DFT results

* Mo(C$_{6}$H$_{6}$)$_{2}$* dissociation into Mo(C$_{6}$H$_{6}$)* and C$_{6}$H$_{6}$* on Mo(110) with 4.6 preadsorbed NH per nm², supercell area of 1.75 nm²: r2SCAN+rVV10//rev-vdW-DF2 (remark: the same calculation in rev-vdW-DF2 missed its lab check on clean surfaces' barriers; the saddle is mainly another motion than the bond's breaking) activation energy (E$_{a}$) relative to the adsorbed reactant state 1.21 eV
* the reaction CH2CHC(O)CHCHCHC* → CH2CHC(O)CHCCHC* + H* on Rh(111): harmonic transition-state theory on rev-vdW-DF2 (remark: this method missed its lab check on barriers) log10 of the forward rate constant in s⁻¹ at 200 °C 8.1, log10 of the forward rate constant in s⁻¹ at 300 °C 9.1, log10 of the forward rate constant in s⁻¹ at 400 °C 9.7, common logarithm of the rate constant of the back reaction in s⁻¹ per site, at 300 °C and unit coverages 8.4
* gas-phase dissociative ionization e⁻ + InBr3(py) → InBr3⁺ + pyridine + 2 e⁻, py: pyridine: PBE0-D3(BJ)//ωB97X-D3(BJ) (remark: not checked against measurements) thermodynamic energy threshold E$_{thr}$ at 0 K 11.33 eV
* amorphous In-Ga-Zn-O (In:Ga:Zn = 1:3:2), Zn atom (bonded to 4 O; 2.74 Å from the defect) at an O vacancy (charge +2; the missing O was bonded to 3 Ga; nearest metals Ga at 1.9 Å, Ga at 1.9 Å, Ga at 2.4 Å, Zn at 2.7 Å and Zn at 3.1 Å): LAK on r2SCAN geometries (remark: such values missed their lab check; a learned potential made the glass) nuclear quadrupole coupling constant C_Q of ⁶⁷Zn -22.5 MHz
* atomic O adsorbed on N-terminated ε-TaN(10-11): r2SCAN+rVV10//rev-vdW-DF2 (remark: the same calculation in rev-vdW-DF2 missed its lab check) formation energy (reference species: H$_{2}$O(g), H$_{2}$(g)) -2.42 eV
* hydroxylated monoclinic ZrO2(-111), with 4.5 bridging OH per nm², surface Zr atom (bonded to 6 O, and to O of the adsorbate; 1.7 Å below the adsorbate-free surface's top heavy atom) beside intact adsorbed iPrOH, coverage 0.75 per nm²: r2SCAN ΔSCF on r2SCAN+rVV10 geometries (remark: its lab check passed, but had no case like this; a bond of the surface opens; less sure for a transition metal in a compound) Zr 3d5/2 CLS relative to the substrate component 0.05 eV, ΔBE_initial(Zr 3d5/2) vs. substrate peak -0.02 eV, Zr 3d5/2 XPS shift due to final-state effects, measured from the substrate's own peak 0.07 eV
* the gas-phase protolysis ZnCl2 + HN(CH3)2 → Zn(N(CH3)2)Cl + HCl: r2SCAN-D4//ωB97X-D3(BJ) Δ$_{r}$H(298 K) 111.0 kJ/mol
* the gas-phase reaction TaCl4(NEtMe) → TaHCl4 + MeN=CHMe: PBE0-D3(BJ) (remark: not checked against measurements) ΔH$_{rxn}$ at 298 K 197.5 kJ/mol, entropy of reaction at 298 K and 1 bar 170 J/(mol K)
* graphite (0001), one impact of a neutral 5 eV Ar atom, snapshot at maximum force on the projectile, 60° off normal, 0 K slab, initial line of flight 1.80 and 0.95 Å from two outermost-layer C atoms: RPBE on r2SCAN geometries (remark: not checked against measurements; one trajectory, not a mean) P.E. w.r.t. the resting slab and a non-interacting projectile 1.04 eV
* 4H-SiC [P6$_{3}$mc], carbon monovacancy next to a silicon monovacancy, 4H polytype, charge -1, spin 1/2, on the quasi-cubic site of C and the quasi-cubic site of Si, about Cs symmetry, nucleus: Si with 4 C at 1.82 to 1.90 Å, 1.82 Å from the atom with the most spin, mean of 2 alike: PBEsol on HSE06 geometries (remark: a mean over unlike nuclei or directions; the isotropic part lacks core polarization) A$_{iso}$(²⁹Si) 20.7 MHz, anisotropic ²⁹Si hyperfine constant b (A∥ = a + 2b) 0.28 MHz
* reaction LaOBr(g) + e⁻ → LaBr⁻(g) + O(g): ωB97M-V//ωB97X-D3(BJ) (remark: not checked against measurements) thermodynamic energy threshold E$_{thr}$ at 0 K 6.73 eV
* gas-phase reaction HfI4 + cyclo[NHSiH2NHSiH2] → Hf(NHSiH2NHSiH2I)I3, second reactant: a molecular model of a silazane ring of two Si; surface modeled: silicon nitride: PW6B95-D3(BJ)//ωB97X-D3(BJ) (remark: not checked against measurements; the new group bends back onto the metal, which a surface may not allow; a structure keeps a stray imaginary mode) Δ$_{r}$H(298 K) -96.8 kJ/mol
* electron-impact ion-pair formation from gas-phase B(SiH$_{3}$)$_{2}$ yielding B(SiH$_{3}$)⁺ and SiH$_{3}$⁻: ωB97M-V//ωB97X-D3(BJ) (remark: not checked against measurements) thermodynamic energy threshold E$_{thr}$ at 0 K 10.08 eV
* reaction RhOCl$_{2}$(g) + e⁻ → RhOCl(g) + Cl⁻(g): B2GP-PLYP-D3(BJ)//ωB97X-D3(BJ) (remark: not checked against measurements) thermodynamic energy threshold E$_{thr}$ at 0 K -0.53 eV
* InP, oxygen at an interstitial site, charge 0, atom: P with 1 O at 1.58 Å and 3 In at 2.53 to 2.55 Å, 1.6 Å from the defect: PBEsol ΔSCF on r2SCAN geometries (remark: such values missed their lab check, which had only other elements; one k-point can split like atoms by about 0.3 eV) P 2p BE shift vs. pristine crystal 0.95 eV
* OC(O)CC(O)CF$_{2}$O* → CF$_{2}$C(O)CC(O)O* + O* on Cu(111): harmonic transition-state theory on rev-vdW-DF2 (remark: this method missed its lab check on barriers) log10 of the forward rate constant in s⁻¹ at 200 °C -1.2, log10 of the forward rate constant in s⁻¹ at 300 °C 1.3, log10 of the forward rate constant in s⁻¹ at 400 °C 3.1, common logarithm of the rate constant of the back reaction in s⁻¹ per site, at 300 °C and unit coverages 10.7
* amorphous HfO$_{2}$ surface with an OH density of 6.7 nm⁻², reaction O-H* + HfCp(NMe2)3 → O-Hf(C5H5)(NMe2)2* + HNMe2 (HfCp(NMe2)3 = (cyclopentadienyl)tris(dimethylamido)hafnium) at a full inhibitor layer of butyl(dimethylamino)dimethylsilane (bound by SiMe2(nBu)(NMe2) + H* → SiC6H15* + C2H7N; 2.5 per nm²), less one molecule per cell,, surface cell area 1.19 nm²: r2SCAN+rVV10 (remark: one patch of a glass that a learned potential made) partial charge of the reacting O atom at the transition state from Bader analysis -1.34 e, partial charge of the reacting H atom at the transition state from Bader analysis 0.56 e, partial charge of the reacting Hf atom at the transition state from Bader analysis 2.44 e, partial charge of the reacting N atom at the transition state from Bader analysis -1.24 e
* regular Al-O bond near the interface of Al2O3 on Ga-terminated GaAs(001), 1.2 Å into the amorphous Al2O3 from interface 1, the upper cation-terminated (001) face of GaAs against Al2O3, total charge 0, reaction: Al-O + H2 → Al-H + H-O: RPBE + transition-state theory with a kT/h prefactor (remark: one path at one site in one model; not checked against measurements) common logarithm of the forward rate coefficient in s⁻¹, with zero-point correction, at 125 °C 0.2, common logarithm of the forward rate coefficient in s⁻¹, with zero-point correction, at 400 °C 5.6, log10(k$_{rev}$/s⁻¹) with zero-point energy correction at 125 °C 7.6, log10(k$_{rev}$/s⁻¹) with zero-point energy correction at 400 °C 10.0
* amorphous InGaZnO$_{4}$ with a low mass density of 4.75 g cm⁻³, In atom (bonded to 5 O; 3.93 Å from the defect) at interstitial H (charge -1; as H on metal; nearest metals Ga at 1.6 Å, In at 2.9 Å, Zn at 2.9 Å, In at 3.1 Å and Zn at 3.1 Å): r2SCAN meta-GGA (remark: not checked against measurements; a learned potential made the glass; the structure isn't a minimum in HSE06; usually not the lowest form at this charge; includes a lasting rearrangement of the glass; without the cell's charged background, about 0.2 eV higher per unit of positive charge; with the core hole its sign may differ) In 1s XPS binding energy shift (initial-state approximation) referenced to the mean of all In sites in the defect-free film -0.45 eV, initial-state In 1s core-level shift (CLS) from the same atom's binding energy in the pristine structure -0.01 eV
* ligand exchange [Fe(C$_{2}$H$_{5}$NO$_{2}$)(OH)(H$_{2}$O)$_{4}$]²⁺ + C$_{2}$H$_{4}$NO$_{2}$⁻ ⇄ [Fe(C$_{2}$H$_{4}$NO$_{2}$)$_{2}$(H$_{2}$O)$_{2}$]⁺ + 3 H$_{2}$O in aqueous medium, ligand, in any protonation state: glycinate: ωB97M-V/SMD//B3LYP-D4 with 12 explicit outer waters (remark: this method missed its lab check; the method's mean absolute error on like measurements is 1.8 log units) log K for binding at 25 °C 7.6, standard reaction Gibbs energy at 25 °C -43.4 kJ/mol
* clean alpha-Al$_{2}$O$_{3}$ (0001), reaction CCTBA → CO* + C11H10Co2O5* (dissociative adsorption), 1.37 nm² supercell: HSE06-D3(BJ)//r2SCAN+rVV10 (remark: r2SCAN+rVV10 missed its lab check on barriers; a lower path may exist; its electronic state is in doubt) energy of the transition state above the separated reactants 0.07 eV, reverse reaction barrier 0.50 eV
* Si, oxygen substitutional, charge 0, C2v symmetry, local vibrational mode: the highest of 2, an asymmetric Si-O-Si stretch: PBEsol at r2SCAN's lattice harmonic frequency calculated in the 64-atom host supercell with one k-point 796 cm^-1
* amorphous In-Ga-Zn-O (In:Ga:Zn = 3:1:1), Zn atom (neighbours O at 2.00, 2.03 and 2.04 Å; H at 1.70 Å; nearest metal Zn at 3.08 Å; 1.7 Å from the defect) at an O vacancy holding two H (charge 0; as two H on metals; the missing O was bonded to 1 In and 3 Zn; nearest metals Zn at 1.9 Å, Zn at 2.1 Å, In at 2.1 Å, Zn at 2.8 Å and Zn at 3.3 Å): LAK ΔSCF on r2SCAN geometries (remark: not checked against measurements; a learned potential made the glass) Zn 2p core-level shift (CLS) from the mean Zn binding energy in the pristine film 0.27 eV
* Si$_{2}$N$_{2}$O glass, reaction Si-N + HF → Si-F + H-N of one molecule with one Si-N bond, at one 1.75 Å bond picked as typical, with the attacked Si bonded to 2 O and 2 N, and the leaving N to 3 Si at angles of 131° and 132° to the bond, with the molecule beside it, before it reacts: r2SCAN+rVV10 (remark: a learned potential made the glass) QTAIM charge of the attacked Si center 3.18 e, AIM charge on the departing nitrogen atom -2.27 e, Bader charge of the molecule-derived F -0.81 e, QTAIM charge of the transferred H atom 0.76 e